Simulation summary

compound & case & functional & remark & result \\
\hline
c-Si & N–Bi complex (Nᵢ–Bi_Si), overall spin moment 0 μB when the defect charge is +2, 1 μB when it is +1 & DD-r2SCAN & - & transition level above valence band (+2/+1) 0.08 eV; transition level below conduction band (+2/+1) 1.07 eV \\
amorphous AlF3 & ligand transfer F* + Zn(C2H5)2 → C2H5* + ZnF(C2H5), which hands C2H5 to a top Al atom (originally bonded to 5 F), 1.39 nm² cell & r2SCAN+rVV10 & this method missed its lab check on barriers; a lower path may exist; a more strongly bound state lies off this path; one site of one small amorphous model; the barrier may be largely the molecule's release from another site; the saddle may be that of another motion & overall barrier (largest rise from any state to a later one, desorption included) 1.74 eV \\
amorphous Al₂O₃ layer between (001)-oriented TaN electrodes with an additional 4.8 oxygen atoms per square nanometre & Al atom (bonded to 5 O at 1.90 to 1.97 Å and 1 F at 1.91 Å; bonded to the added F; 4.0 Å into the amorphous Al2O3 from the electrode's outer plane) at F on O's site (2.1 Å into the amorphous Al2O3 from the electrode's outer plane) in a stack & LAK ΔSCF on r2SCAN geometries & atoms' shifts narrowly missed their lab check; one small model of the interface; the stack has a lower, rebuilt form; the frozen core made Al's shifts 12% off in test molecules & core-level Al 2p binding-energy shift (relative to the same atom without the defect) 0.52 eV \\
the first transition state in the aqueous cleavage of the Mo-N bond of MoO2(OH)-NHMoO2OH (a cluster model of the oxidised surface of a nitride of Mo) by HF2⁻ & 3 further explicit waters, etchant at 1 mol/L, a path on which the metal first binds the new group; at this point: Mo-F forms & B3LYP-D4/C-PCM & - & Mo-N distance (bond to the leaving group) 2.090 Å; magnitude of the imaginary frequency 53 cm-1; Mo-F distance (forming bond) 2.978 Å; angle between the forming bond and the bond to the leaving group 66 degrees \\
monoclinic HfO₂(-111) hydroxylated to 2.3 bridged and 2.3 terminal OH groups/nm² & C atom (bonded to 3 H and N; one of 4 alike) of intact adsorbed W(NtBu)2(NMe2)2, at a coverage of 0.57/nm² & HSE06 ΔSCF on r2SCAN+rVV10 geometries & not checked against measurements; at best metastable, as a reacted form is lower & core-level C 1s binding-energy shift (relative to C bonded to 3 H and N in gaseous W(NtBu)2(NMe2)2) -1.01 eV \\
Ge-I & H–Si complex (Hᵢ–Si_Ge), at the measured lattice, charge 0, spin 1/2, about C3v symmetry, nucleus: Ge with 4 Ge at 2.44 to 2.45 Å, 5.91 Å from the atom with the most spin, mean of 3 alike & HSE & this charge is never the stable one; probably depends on the cell's size; the isotropic part lacks core polarization & principal ⁷³Ge hyperfine value (smallest in size) -19.9 MHz; principal ⁷³Ge hyperfine value (middle in size) -20.1 MHz; principal ⁷³Ge hyperfine value (largest in size) -21.8 MHz \\
gas-phase dissociative ionization e⁻ + CuCp(NH3) → Cu(NH3) + Cp⁺ + 2 e⁻ & - & CCSD(T)//ωB97X-D3(BJ) & not checked against measurements & thermochemical threshold energy at 0 K 12.04 eV \\
GaN (hexagonal, P63mc) with 2.78% Sn occupancy on the N site (1.2×10²¹ cm⁻³) & periodic dopants in charge state q = 0, undoped lattice parameters from r2SCAN, w/o SOC & HSE06 on r2SCAN geometries & not checked against measurements & band velocity relative to the undoped band's (corrected for the array's band folding, valence band, at the level that one hole per dopant would reach) 0.95; spectral weight kept by the unfolded band (valence band, at the level that one hole per dopant would reach) 71 %; share of the band on Sn (valence band, at the level that one hole per dopant would reach) 0.3 %; share of the band on the replaced atom before doping (valence band, at the level that one hole per dopant would reach) 2.1 % \\
amorphous InGaZnO4 with 6.9 OH per nm² & band of the rock of CH2 bonded to C and Zn (mixed with the rock of CH3 bonded to C; one mode per cell) at the reacting site before the step O-H* + O-ZnEt* → (O)2Zn* + C2H6 (earlier: ZnEt2 binds at O-H and loses Et as C2H6), 1.2 nm² cell & rev-vdW-DF2 & not checked against measurements; one small patch, and a learned potential made the glass & infrared intensity (per cell, field normal to the surface) 0.1 km/mol \\
Ti(CH₃)₂ adsorbed on the Si/Ti-terminated Ti₅Si₃(0001) surface & - & rev-vdW-DF2 & the program warned about an electronic state & shortest bond from adsorbate Ti to surface Si 2.54 Å; shortest bond from adsorbate Ti to surface Ti 2.60 Å; shortest bond from adsorbate C to surface Ti 2.37 Å; longest Ti-C bond length within the adsorbate 2.21 Å; longest C-H bond length within the adsorbate 1.12 Å \\
In-Ga-Zn oxide (amorphous, 1:3:6 metal atomic ratio) & Zn atom (bonded to 4 O; 3.70 Å from the defect) at interstitial H (charge -1; as H on metal; nearest metals Zn at 1.6 Å, Zn at 1.7 Å, Zn at 2.8 Å, Zn at 2.8 Å and Ga at 2.9 Å) & r²SCAN & such values missed their lab check; a learned potential made the glass; usually not the lowest form at this charge; includes a lasting rearrangement of the glass & quadrupole coupling C_Q of ⁶⁷Zn -14.1 MHz; field-gradient asymmetry η 0.65 \\
a-In₂O₃ & reaction In-O + NH3 → In-NH2 + H-O of one molecule with one In-O bond, minimum encountered when sampling such bonds & rev-vdW-DF2 on r2SCAN+rVV10 geometries & the same calculation in r2SCAN+rVV10 missed its lab check on reaction energies; a learned potential made the glass; the search is unsure in glasses with a metal & reaction energy (from the free gas and the empty glass, negative if favourable) 0.54 eV \\